the gas-phase abstraction SiF4 + SiH3 → SiF3 + SiH3F by ωB97X-D3(BJ) -> Si-F distance (reacting bond in the first reactant) 1.57 Å, Si-F Mayer bond order (reacting bond in the first reactant) 1.20, Hirshfeld charge on the Si in the first reactant 0.69 e
gaseous SiFClI2, name: chlorofluorodiiodosilane by ωB97X-D3(BJ) -> Si-F distance 1.586 Å, Si-Cl distance 2.022 Å, Si-I distance (center to ligand) 2.386 Å, Cl-Si-F angle 108 degrees, Cl-Si-I angle 110 degrees, F-Si-I angle 108 degrees
gaseous SiF(OH)3, name: fluorotrihydroxysilane by ωB97X-D3(BJ) -> Si-F distance 1.591 Å, Si-O distance (center to ligand) 1.632 Å, smallest F-Si-O angle 104 degrees, largest F-Si-O angle 112 degrees, smallest O-Si-O angle 107 degrees, largest O-Si-O angle 115 degrees
gaseous SiF3Cl, name: chlorotrifluorosilane by ωB97X-D3(BJ) -> Si-F distance (center to ligand) 1.572 Å, Si-Cl distance 2.000 Å, Cl-Si-F angle 110 degrees, F-Si-F angle 109 degrees
gaseous SiF(OSiH3), name: fluoro(siloxo)silicon by ωB97X-D3(BJ) -> Si-F distance (center to ligand) 1.625 Å, Si-O distance (center to ligand) 1.632 Å, F-Si-O angle (at the central atom) 101 degrees
gas-phase ligand-exchange reaction MoOF4 + SiH(CH3)3 → MoH(O)F3 + SiF(CH3)3 by ωB97X-D3(BJ) -> Si-F distance (new bond in the second product) 1.62 Å, Si-F Mayer bond order (new bond in the second product) 1.07, Hirshfeld charge on the Si in the second product 0.45 e
gas-phase ligand-exchange reaction SiF4 + AlCl3 → SiClF3 + AlCl2F by ωB97X-D3(BJ) -> Si-F distance (reacting bond in the first reactant) 1.57 Å, Si-F Mayer bond order (reacting bond in the first reactant) 1.20, Hirshfeld charge on the Si in the first reactant 0.69 e, Al-Cl distance (reacting bond in the second reactant) 2.07 Å, Al-Cl Mayer bond order (reacting bond in the second reactant) 1.27, Hirshfeld charge on the Al in the second reactant 0.54 e
gaseous SiF3(NEtMe) by PBE0-D3(BJ) -> Si-F distance (centre to ligand) 1.577 Å, Si-N distance (centre to ligand) 1.672 Å, intrinsic atomic orbital charge on the central Si 1.98 e, Bader charge on the central Si 3.29 e
gaseous SiF3(NEt2) by PBE0-D3(BJ) -> Si-F distance (centre to ligand) 1.578 Å, Si-N distance (centre to ligand) 1.671 Å, intrinsic atomic orbital charge on the central Si 1.98 e, Bader charge on the central Si 3.29 e
gaseous SiF2(OMe)⁺, singlet, cation of: difluoro(methoxo)silicon by ωB97X-D3(BJ) -> Si-F distance (center to ligand) 1.532 Å, Si-O distance 1.530 Å, F-Si-F angle 116 degrees, smallest F-Si-O angle 120 degrees, largest F-Si-O angle 125 degrees
the reactant complex of the gas-phase reaction MoOF4 + cyclo[CH2SiH2CH2SiH2] → MoO(CH2SiH2CH2SiH2F)F3, singlet; second reactant: a molecular model of a carbosilane ring of two Si; surface modeled: a low-k organosilicate by ωB97X-D3(BJ) -> Si-F distance (bond that the reaction forms) 3.09 Å, Si-F Mayer bond order (bond that the reaction forms) 0.00
intermediate in the aqueous cleavage of the Si-F bond of Si(OH)3-F by NH3, 3 further explicit waters, etchant at 1 mol/L, associative path; at this point: adduct by B3LYP-D4/C-PCM -> Si-F distance (bond to the leaving group) 1.711 Å, Si-N distance (new bond) 1.934 Å, angle between the new bond and the bond to the leaving group 180 degrees
intermediate in the aqueous cleavage of the Si-F bond of Si(OSiH3)3-F (a cluster model of fluorinated SiO2) by H3PO4, 3 further explicit waters, etchant at 1 mol/L, associative path; at this point: adduct by B3LYP-D4/C-PCM -> Si-F distance (bond to the leaving group) 1.747 Å
the transition state of the gas-phase ligand exchange TiF4 + SiH2Cl2 → TiHF3 + SiHCl2F, singlet path by ωB97X-D3(BJ) -> Si-F distance (forming bond) 1.74 Å, Si-F Mayer bond order (forming bond) 0.74
pre-reactive complex for gas-phase ligand exchange between IrF6 and SiH3N(CH3)2 to give Ir(N(CH3)2)F5 and SiH3F, quartet by ωB97X-D3(BJ) -> Si-F distance (bond that the reaction forms) 2.36 Å, Si-F Mayer bond order (bond that the reaction forms) 0.16
gaseous SiF(NH2)⁺, doublet, cation of: amidofluorosilicon by ωB97X-D3(BJ) -> Si-F distance 1.552 Å, Si-N distance 1.638 Å, F-Si-N angle 118 degrees
transition state of the gas-phase ligand exchange RuOF4 + SiH3N(CH3)2 → RuO(N(CH3)2)F3 + SiH3F, singlet path by ωB97X-D3(BJ) -> Si-F distance (forming bond) 1.78 Å, Si-F Mayer bond order (forming bond) 0.65
transition state for the gas-phase silylation reaction SiF4 + Si2H6 → SiH3SiF3 + SiH3F, singlet path by ωB97X-D3(BJ) -> Si-F distance (breaking bond) 1.81 Å, Si-F Mayer bond order (breaking bond) 0.65, Si-Si distance (breaking bond) 2.58 Å, Si-Si Mayer bond order (breaking bond) 0.55, Si-Si distance (forming bond) 2.53 Å, Si-Si Mayer bond order (forming bond) 0.53
formation of TaF4 and SiCl3F from TaF5 and SiCl3 via gas-phase abstraction by ωB97X-D3(BJ) -> Si-F distance (new bond in the second product) 1.58 Å, Si-F Mayer bond order (new bond in the second product) 1.18, Hirshfeld charge on the Si in the second product 0.42 e
gaseous SiF(SH)⁺, doublet, cation of: fluoro(sulfanyl)silicon by ωB97X-D3(BJ) -> Si-F distance 1.552 Å, Si-S distance 2.050 Å, F-Si-S angle 117 degrees
reactant complex of the gas-phase ligand exchange MoOF4 + SiH3N(CH3)2 → MoO(N(CH3)2)F3 + SiH3F, singlet by ωB97X-D3(BJ) -> Si-F distance (bond that the reaction forms) 2.81 Å, Si-F Mayer bond order (bond that the reaction forms) 0.04
gaseous SiF2(NH2)⁺, singlet, cation of: amidodifluorosilicon by ωB97X-D3(BJ) -> Si-F distance (center to ligand) 1.535 Å, Si-N distance 1.619 Å, F-Si-F angle 117 degrees, smallest F-Si-N angle 121 degrees, largest F-Si-N angle 122 degrees
gaseous SiF(SH), name: fluoro(sulfanyl)silicon by ωB97X-D3(BJ) -> Si-F distance 1.617 Å, Si-S distance 2.134 Å, F-Si-S angle 98 degrees
TS for the gas-phase reaction of MoOF4 with cyclo[OSiH2OSiH2OSiH2] to give MoO(OSiH2OSiH2OSiH2F)F3, singlet path; second reactant: a molecular model of a siloxane ring of three Si; surface modeled: silica by ωB97X-V -> Si-F distance (forming bond) 1.79 Å, Si-F Mayer bond order (forming bond) 0.62
aqueous-phase Si(OH)F2-F, before any attack on the bond shown by the dash by B3LYP-D4/C-PCM -> Si-F distance (bond to the leaving group) 1.582 Å
gaseous SiClF3 by PBE0-D3(BJ) -> Si-F distance 1.57 Å, Si-Cl distance 2.00 Å
third transition state in the aqueous cleavage of the Si-F bond of SiF3-F by H3PO4, 3 further explicit waters, etchant at 1 mol/L, associative path; at this point: Si-F breaks and H transfer by B3LYP-D4/C-PCM -> Si-F distance (bond to the leaving group) 2.435 Å, magnitude of the imaginary frequency 49 cm-1
gaseous SiFClI⁺, singlet, cation of: chlorofluoroiodosilyl radical by ωB97X-D3(BJ) -> Si-F distance 1.547 Å, Si-Cl distance 1.943 Å, Si-I distance 2.284 Å, Cl-Si-F angle 115 degrees, Cl-Si-I angle 125 degrees, F-Si-I angle 119 degrees
the second transition state in the aqueous cleavage of the Si-F bond of Si(SiH3)3-F (a cluster model of silicon after a halogen's etch) by water (helped by NH3), 3 further explicit waters, etchant at 1 mol/L, associative path; at this point: Si-F breaks by B3LYP-D4/C-PCM -> Si-F distance (bond to the leaving group) 2.236 Å, magnitude of the imaginary frequency 81 cm-1
TS for the gas-phase reaction of MoOF4 with cyclo[CH2SiH2CH2SiH2] to give MoO(CH2SiH2CH2SiH2F)F3, singlet path; second reactant: a molecular model of a carbosilane ring of two Si; surface modeled: a low-k organosilicate by ωB97X-V -> Si-F distance (forming bond) 1.82 Å, Si-F Mayer bond order (forming bond) 0.58
gaseous SiF4(NMe3) by PBE0-D3(BJ) -> Si-F distance (centre to ligand) 1.598 Å, Si-N distance (centre to ligand) 2.113 Å, intrinsic atomic orbital charge on the central Si 2.02 e, Bader charge on the central Si 3.33 e
first transition state in the aqueous cleavage of the Si-F bond of Si(OH)3-F by OH⁻, 3 further explicit waters, etchant at 1 mol/L, associative path; at this point: Si-O forms and 2 H transfers by B3LYP-D4/C-PCM -> Si-F distance (bond to the leaving group) 1.668 Å, magnitude of the imaginary frequency 210 cm-1, Si-O distance (forming bond) 2.138 Å, angle between the forming bond and the bond to the leaving group 176 degrees